1. silicon carbide in P6_3mc, hexagonal, 6H phase, sheared along [-12-10] on (10-10), remaining stresses zero: r2SCAN normal strain εn across the shear plane at γ = 1.4% 0.0 %, normal strain εn across the shear plane at γ = 3.5% 0.1 %, normal strain εn across the shear plane at γ = 7% 0.4 %, normal strain εn across the shear plane at γ = 10.5% 0.8 %, normal strain εn across the shear plane at γ = 14% 1.4 %, normal strain εn across the shear plane at γ = 17.5% 2.1 %
2. gallium antimonide in F-43m, cubic, fully relaxed (001)[110] shear deformation: r2SCAN normal strain εn across the shear plane at γ = 21% 3.4 %, normal strain εn across the shear plane at γ = 24.5% 4.3 %, normal strain εn across the shear plane at γ = 28% 5.2 %, normal strain εn across the shear plane at γ = 31.5% 6.1 %, normal strain εn across the shear plane at γ = 35% 6.6 %
3. Fe in Im-3m, in shear on (123) along [11-1], other stresses relaxed: PBEsol normal strain εn across the shear plane at γ = 1.4% -0.1 %, normal strain εn across the shear plane at γ = 3.5% -0.2 %, normal strain εn across the shear plane at γ = 7% -0.2 %, normal strain εn across the shear plane at γ = 10.5% 0.2 %, normal strain εn across the shear plane at γ = 14% 1.0 %, normal strain εn across the shear plane at γ = 17.5% 1.7 %
4. indium phosphide in F-43m, cubic, ordered substitutional alloy with Ge occupying 1/8 of the In sites, neutral In7GeP8 supercell, space group F-43m, (111)[11-2] shear, all other stress components relaxed: r2SCAN normal strain εn across the shear plane at γ = 42% -2.5 %
5. palladium in Fm-3m, cubic, fully relaxed (111)[-1-12] shear deformation: r2SCAN (remark: a lower, probably false magnetic state was set aside; past the first instability in r2SCAN) normal strain εn across the shear plane at γ = 23.6% 6.3 %, normal strain εn across the shear plane at γ = 24.5% 6.6 %, normal strain εn across the shear plane at γ = 25.4% 7.0 %, normal strain εn across the shear plane at γ = 26.2% 7.3 %, normal strain εn across the shear plane at γ = 28% 8.0 %, normal strain εn across the shear plane at γ = 31.5% 9.3 %
6. zirconium carbide in Fm-3m, cubic, fully relaxed (111)[11-2] shear deformation: r2SCAN (remark: past the first instability in r2SCAN) normal strain εn across the shear plane at γ = 17.5% 2.3 %, normal strain εn across the shear plane at γ = 21% 3.2 %, normal strain εn across the shear plane at γ = 24.5% 4.3 %, normal strain εn across the shear plane at γ = 28% 5.5 %, normal strain εn across the shear plane at γ = 31.5% 6.8 %, normal strain εn across the shear plane at γ = 35% 8.3 %
7. strontium fluoride in Fm-3m, cubic, fluorite structure, (001)[110] shear, other stress components relaxed: r2SCAN normal strain εn across the shear plane at γ = 1.4% 0.0 %, normal strain εn across the shear plane at γ = 3.5% 0.0 %, normal strain εn across the shear plane at γ = 7% 0.1 %, normal strain εn across the shear plane at γ = 10.5% 0.2 %, normal strain εn across the shear plane at γ = 14% 0.3 %, normal strain εn across the shear plane at γ = 17.5% 0.6 %
8. germanium telluride in R3m, rhombohedral, polar rhombohedral structure, shear on the (11-20) plane along [-1101], other stress components relaxed: r2SCAN normal strain εn across the shear plane at γ = 1.4% 0.1 %, normal strain εn across the shear plane at γ = 3.5% 0.4 %, normal strain εn across the shear plane at γ = 5.2% 1.1 %
9. niobium in Im-3m, cubic, fully relaxed (112)[11-1] shear deformation: r2SCAN (remark: the structure may change to another form before the highest stress) normal strain εn across the shear plane at γ = 28% 6.3 %
10. CuPd in Pm-3m, in shear on (110) along [1-11], other stresses relaxed: r2SCAN normal strain εn across the shear plane at γ = 1.4% 0.0 %, normal strain εn across the shear plane at γ = 3.5% 0.1 %
11. silver in Fm-3m, cubic, fully relaxed (111)[-1-12] shear deformation: r2SCAN (remark: past the first instability in r2SCAN) normal strain εn across the shear plane at γ = 14% 2.0 %, normal strain εn across the shear plane at γ = 17.5% 3.2 %, normal strain εn across the shear plane at γ = 21% 4.5 %, normal strain εn across the shear plane at γ = 24.5% 6.0 %, normal strain εn across the shear plane at γ = 28% 7.3 %, normal strain εn across the shear plane at γ = 31.5% 8.7 %
12. boron arsenide in F-43m, cubic, (111) biaxial tension, equal in-plane strains, zero out-of-plane normal stress: r2SCAN εzz at εxx = εyy = 12% -1.9 %, εzz at εxx = εyy = 14% -2.2 %, εzz at εxx = εyy = 16% -2.4 %, εzz at εxx = εyy = 18% -2.7 %, εzz at εxx = εyy = 20% -3.0 %, εzz at εxx = εyy = 22% -3.3 %
13. phosphorus in Cmce, orthorhombic, black-phosphorus type, lattice parameters a < c < b, shear system (010)[101], other five stress components relaxed: r²SCAN+rVV10 normal strain εn across the shear plane at γ = 1.4% 0.0 %, normal strain εn across the shear plane at γ = 3.5% 0.0 %, normal strain εn across the shear plane at γ = 7% 0.2 %, normal strain εn across the shear plane at γ = 10.5% 0.6 %, normal strain εn across the shear plane at γ = 12.2% 0.8 %, normal strain εn across the shear plane at γ = 14% 1.1 %
14. Ag3Sn in Pmmn, orthorhombic, D0ₐ-type (b < c < a), shear on the (010) plane in the [001] direction, all other stresses relaxed to zero: r2SCAN normal strain εn across the shear plane at γ = 1.4% 0.0 %, normal strain εn across the shear plane at γ = 3.5% 0.3 %, normal strain εn across the shear plane at γ = 7% 0.8 %, normal strain εn across the shear plane at γ = 8.8% 1.1 %, normal strain εn across the shear plane at γ = 9.6% 1.3 %, normal strain εn across the shear plane at γ = 10.5% 1.5 %